Computed values

## Mg2Hg3Se3Te2 in R3m, +1.5% biaxial strain in the (0001) plane
r2SCAN meta-GGA results
strain-induced change in total energy: 3.301 meV atom⁻¹
mean in-plane normal stress in the tension-positive convention: 1.131 GPa

## Hf2GeN in P6_3/mmc, No. 194, (0001) in-plane biaxial strain of +1.2%
r2SCAN-L results
remark: doubtful
strain-induced change in total energy: 1.907 meV atom⁻¹

## Te2Se in R3m, No. 160, (0001) in-plane biaxial strain of -1%
DFT-LDA results
strain-induced change in total energy: 1.338 meV atom⁻¹
mean in-plane normal stress in the tension-positive convention: -0.742 GPa

## RbK2InCl4 in P2/m, No. 10, (001) biaxial strain, ε_∥ = +1.5%, ε_⊥ = 0
DFT-LDA results
strain-induced change in total energy: 2.087 meV atom⁻¹
mean in-plane normal stress in the tension-positive convention: 0.724 GPa

## Bi2OS2 in P4/nmm, No. 129, (001) in-plane biaxial strain of +1%
r2SCAN+D3(BJ) results
strain-induced change in total energy: 2.572 meV atom⁻¹
mean in-plane normal stress in the tension-positive convention: 1.883 GPa

## MgCd4S2Se3 in Imm2, -1.5% biaxial strain in the (001) plane
r2SCAN meta-GGA results
strain-induced change in total energy: 1.721 meV atom⁻¹
mean in-plane normal stress in the tension-positive convention: -0.697 GPa

## AgSnSb in F-43m, No. 216, +0.75% uniaxial strain parallel to [001]
PET-OMat-S+D3(BJ) (machine-learned potential) results
strain-induced change in total energy: 0.226 meV atom⁻¹
uniaxial tensile stress (negative in compression): 0.362 GPa

## SC16 gallium arsenide in Pa-3, No. 205, (111) in-plane biaxial strain of +2.25%
BEEF-vdW results
strain-induced change in total energy: 7.506 meV atom⁻¹
mean in-plane normal stress in the tension-positive convention: 2.430 GPa

## alpha-beryllium oxide, (11-20) in-plane biaxial strain of -0.75%
Tersoff (force field) results
strain-induced change in total energy: 1.365 meV atom⁻¹
mean in-plane normal stress in the tension-positive convention: -3.990 GPa

## VB2 in R-3m, +0.8% uniaxial strain along [0001]
SevenNet-0 (machine-learned potential) results
strain-induced change in total energy: 0.556 meV atom⁻¹
uniaxial tensile stress (negative in compression): 2.577 GPa

## MoCr7 in I4/mmm, +1% biaxial strain in the (001) plane
MACE-MPA-0 (machine-learned potential) results
strain-induced change in total energy: 4.054 meV atom⁻¹
mean in-plane normal stress in the tension-positive convention: 5.152 GPa

## RbMgTlF4 in I4mm, No. 107, (001) biaxial strain, ε_∥ = +2.4%, ε_⊥ = 0
PET-OMat-S (machine-learned potential) results
strain-induced change in total energy: 5.696 meV atom⁻¹
mean in-plane normal stress in the tension-positive convention: 2.063 GPa